Formula & System & Theory & Interatomic distance r(Hf-N) for the bond to the departing group [Å] & Imaginary frequency (absolute value) [cm⁻¹] \\
\hline
second transition state in the aqueous cleavage of the Hf-N bond of HfF3-NHHf(OH)3 (a cluster model of the oxidised surface of a nitride of Hf) by F⁻ & 3 further explicit waters, etchant at 1 mol/L, a path on which the metal first binds the new group; at this point: Hf-N breaks & B3LYP-D4/C-PCM & 3.446 & 72 \\